Task: estimate the r2SCAN result for CdSnCl$_{6}$ (#148) (remark: doubtful).
Answer: hole mass (harmonic mean over directions) 2.107 m_e

Task: estimate the PET-OMat-S (machine-learned potential) result for ZrVCu$_{2}$Sn$_{4}$ (#99) (keeping the ZrVCu$_{2}$Ge$_{4}$ lattice).
Answer: elastic constant C44 96.99 GPa, Poisson's ratio (Hill average) 0.374, longitudinal speed of sound in a polycrystal 5.829 km/s, transverse speed of sound in a polycrystal 2.612 km/s and elastic Debye temperature 352.3 K

Q: What does PET-OMat-S (machine-learned potential) give for LaPt$_{2}$Ga$_{2}$ (#129) (remark: doubtful: the cell is unstable against strain in DFT)?
A: The elastic constant C11 is 138.7 GPa, the elastic constant C12 is 76.04 GPa, the elastic constant C13 is 110.3 GPa, the elastic constant C33 is 142.7 GPa and the elastic constant C44 is 33.21 GPa.

Q: What does r2SCAN+D3(BJ) give for C$_{6}$H$_{12}$N$_{4}$O$_{8}$Ge (#2) (remark: doubtful)?
A: The hole mass (harmonic mean over directions) is 6.464 m_e.